First-principles data

Within r²SCAN, cubic Zr3SnO8 (space group P-43m) is found to have a ⟨V_Bader⟩(Zr) of 9.9 Å^3, a ⟨V_Bader⟩(Sn) of 10.1 Å^3 and a ⟨V_Bader⟩(O) of 11.9 Å^3.
Within r²SCAN, monoclinic AgZn (space group Cm) is found to have a ⟨V_Bader⟩(Ag) of 17.6 Å^3 and a ⟨V_Bader⟩(Zn) of 13.5 Å^3.
tetragonal Ba2SrWO6 (space group I4/m) was studied in r²SCAN, where its ⟨V_Bader⟩(Ba) equals 23.9 Å^3, its ⟨V_Bader⟩(Sr) equals 15.4 Å^3, its ⟨V_Bader⟩(W) equals 8.5 Å^3 and its ⟨V_Bader⟩(O) equals 14.4 Å^3.
tetragonal Sc2AsO2 (space group I4/mmm) was studied in r²SCAN, where its ⟨V_Bader⟩(As) equals 33.4 Å^3, its ⟨V_Bader⟩(Sc) equals 9.7 Å^3 and its ⟨V_Bader⟩(O) equals 11.5 Å^3.
Pr2MgNi2 (space group P4/mbm) was studied in r²SCAN, where its ⟨V_Bader⟩(Pr) equals 23.1 Å^3, its ⟨V_Bader⟩(Mg) equals 14.5 Å^3 and its ⟨V_Bader⟩(Ni) equals 25.1 Å^3.
Within r²SCAN+rVV10, triclinic Bi2CuS3 (space group P-1) is found to have a ⟨V_Bader⟩(Bi) of 25.8 Å^3, a ⟨V_Bader⟩(Cu) of 15.7 Å^3 and a ⟨V_Bader⟩(S) of 26.7 Å^3.
Within r²SCAN+U, trigonal KTlPuBr6 (space group P-31c) is found to have a ⟨V_Bader⟩(K) of 22.7 Å^3, a ⟨V_Bader⟩(Tl) of 34.6 Å^3, a ⟨V_Bader⟩(Pu) of 19.3 Å^3 and a ⟨V_Bader⟩(Br) of 43.3 Å^3.
Within r²SCAN, V2MoCr (space group R-3m) is found to have a ⟨V_Bader⟩(V) of 11.1 Å^3, a ⟨V_Bader⟩(Mo) of 18.5 Å^3 and a ⟨V_Bader⟩(Cr) of 13.5 Å^3.
Ti2InC (space group P63/mmc) was studied in r²SCAN, where its ⟨V_Bader⟩(Ti) equals 10.2 Å^3, its ⟨V_Bader⟩(In) equals 25.9 Å^3 and its ⟨V_Bader⟩(C) equals 13.8 Å^3.
Within r²SCAN, orthorhombic SrInAl (space group Pnma) is found to have a ⟨V_Bader⟩(Sr) of 21.0 Å^3, a ⟨V_Bader⟩(In) of 36.0 Å^3 and a ⟨V_Bader⟩(Al) of 25.0 Å^3.
orthorhombic EuIrGa2 (space group Cmcm) was studied in r²SCAN, where its ⟨V_Bader⟩(Eu) equals 19.8 Å^3, its ⟨V_Bader⟩(Ir) equals 24.5 Å^3 and its ⟨V_Bader⟩(Ga) equals 18.0 Å^3.
triclinic Mn2GaCrO6 (space group P1) was studied in r²SCAN+U, where its ⟨V_Bader⟩(Mn) equals 7.9 Å^3, its ⟨V_Bader⟩(Ga) equals 7.2 Å^3, its ⟨V_Bader⟩(Cr) equals 7.7 Å^3 and its ⟨V_Bader⟩(O) equals 11.5 Å^3.
Within r²SCAN, tetragonal Ca2Rh5AgSi2 (space group P4/mbm) is found to have a ⟨V_Bader⟩(Ca) of 12.2 Å^3, a ⟨V_Bader⟩(Rh) of 20.2 Å^3, a ⟨V_Bader⟩(Ag) of 18.2 Å^3 and a ⟨V_Bader⟩(Si) of 10.1 Å^3.
Within r²SCAN, tetragonal RhSn4 (space group I41/acd) is found to have a ⟨V_Bader⟩(Rh) of 20.2 Å^3 and a ⟨V_Bader⟩(Sn) of 24.0 Å^3.
monoclinic BaFe2(SeO3)4 (space group P2/c) was studied in r²SCAN+U, where its ⟨V_Bader⟩(Ba) equals 25.2 Å^3, its ⟨V_Bader⟩(Fe) equals 7.6 Å^3, its ⟨V_Bader⟩(Se) equals 16.0 Å^3 and its ⟨V_Bader⟩(O) equals 14.8 Å^3.
Within r²SCAN, monoclinic Mg4Pd2Au3 (space group C2/m) is found to have a ⟨V_Bader⟩(Mg) of 5.7 Å^3, a ⟨V_Bader⟩(Pd) of 23.6 Å^3 and a ⟨V_Bader⟩(Au) of 26.7 Å^3.
monoclinic Rb6Ti2O7 (space group P21/c) was studied in r²SCAN, where its ⟨V_Bader⟩(Rb) equals 26.7 Å^3, its ⟨V_Bader⟩(Ti) equals 8.4 Å^3 and its ⟨V_Bader⟩(O) equals 19.5 Å^3.
Within r²SCAN, tetragonal LaPdBeN (space group P4/nmm) is found to have a ⟨V_Bader⟩(La) of 19.9 Å^3, a ⟨V_Bader⟩(Pd) of 21.9 Å^3, a ⟨V_Bader⟩(Be) of 2.1 Å^3 and a ⟨V_Bader⟩(N) of 17.0 Å^3.
Within r²SCAN+rVV10, C8H8Br2N2OSTe (space group P-1) is found to have a ⟨V_Bader⟩(Br) of 34.5 Å^3.
tetragonal FeZnGe4 (space group I4/mcm) was studied in r²SCAN, where its ⟨V_Bader⟩(Fe) equals 11.8 Å^3, its ⟨V_Bader⟩(Zn) equals 12.5 Å^3 and its ⟨V_Bader⟩(Ge) equals 17.1 Å^3.
monoclinic Rb5P3O10 (space group C2/c) was studied in r²SCAN, where its ⟨V_Bader⟩(Rb) equals 26.6 Å^3, its ⟨V_Bader⟩(P) equals 3.0 Å^3 and its ⟨V_Bader⟩(O) equals 18.1 Å^3.
triclinic PdSi4P4 (space group P1) was studied in r²SCAN, where its ⟨V_Bader⟩(Pd) equals 19.8 Å^3, its ⟨V_Bader⟩(Si) equals 11.0 Å^3 and its ⟨V_Bader⟩(P) equals 24.5 Å^3.
Within r²SCAN, monoclinic Hf4CN2 (space group C2/m) is found to have a ⟨V_Bader⟩(Hf) of 14.3 Å^3, a ⟨V_Bader⟩(C) of 13.9 Å^3 and a ⟨V_Bader⟩(N) of 12.0 Å^3.
Within r²SCAN, tetragonal Ba4Pd4Ga (space group P42/n) is found to have a ⟨V_Bader⟩(Ba) of 30.0 Å^3, a ⟨V_Bader⟩(Pd) of 32.1 Å^3 and a ⟨V_Bader⟩(Ga) of 19.0 Å^3.
Within r²SCAN, SrCaZnGa (space group Amm2) is found to have a ⟨V_Bader⟩(Sr) of 22.8 Å^3, a ⟨V_Bader⟩(Ca) of 17.4 Å^3, a ⟨V_Bader⟩(Zn) of 35.0 Å^3 and a ⟨V_Bader⟩(Ga) of 38.5 Å^3.
Within r²SCAN+U, BaMg30CoO32 (space group P4/mmm) is found to have a ⟨V_Bader⟩(Ba) of 18.1 Å^3, a ⟨V_Bader⟩(Mg) of 4.6 Å^3, a ⟨V_Bader⟩(Co) of 8.8 Å^3 and a ⟨V_Bader⟩(O) of 14.4 Å^3.
Within r²SCAN+rVV10, Tl3MnPa2S6 (space group C2/m) is found to have a ⟨V_Bader⟩(Tl) of 29.0 Å^3, a ⟨V_Bader⟩(Mn) of 12.0 Å^3, a ⟨V_Bader⟩(Pa) of 20.3 Å^3 and a ⟨V_Bader⟩(S) of 26.6 Å^3.
BaInGe (space group P63/mmc) was studied in r²SCAN, where its ⟨V_Bader⟩(Ba) equals 29.9 Å^3, its ⟨V_Bader⟩(In) equals 31.0 Å^3 and its ⟨V_Bader⟩(Ge) equals 33.7 Å^3.
orthorhombic Nb2Ni3Rh3 (space group Pmmm) was studied in r²SCAN, where its ⟨V_Bader⟩(Nb) equals 12.1 Å^3, its ⟨V_Bader⟩(Ni) equals 11.8 Å^3 and its ⟨V_Bader⟩(Rh) equals 15.6 Å^3.
K2BaGeSe4 (space group I-42m) was studied in r²SCAN+rVV10, where its ⟨V_Bader⟩(K) equals 20.9 Å^3, its ⟨V_Bader⟩(Ba) equals 28.4 Å^3, its ⟨V_Bader⟩(Ge) equals 15.9 Å^3 and its ⟨V_Bader⟩(Se) equals 37.8 Å^3.
orthorhombic Sr3Ir2Sn2 (space group Pbcm) was studied in r²SCAN, where its ⟨V_Bader⟩(Sr) equals 20.2 Å^3, its ⟨V_Bader⟩(Ir) equals 31.4 Å^3 and its ⟨V_Bader⟩(Sn) equals 32.6 Å^3.
tetragonal Pt9AuGa2 (space group P4/mmm) was studied in r²SCAN, where its ⟨V_Bader⟩(Pt) equals 16.3 Å^3, its ⟨V_Bader⟩(Au) equals 15.8 Å^3 and its ⟨V_Bader⟩(Ga) equals 10.1 Å^3.